1. Ru(0001) (clean surface), surface Ru atom (bonded to 9 Ru, and to Cl of the adsorbate; level with the adsorbate-free surface's top heavy atom; one of 2 alike) beside intact adsorbed PCl3, 0.99 nm⁻² coverage: RPBE ΔSCF on r2SCAN+rVV10 geometries (remark: its lab check passed, but had no case like this; at best metastable, as a reacted form is lower) binding energy of the Ru 3d5/2 photoemission line (zero at the Fermi level, calibrated using one measured line) 279.75 eV, ΔBE(Ru 3d5/2) vs. the substrate peak -0.25 eV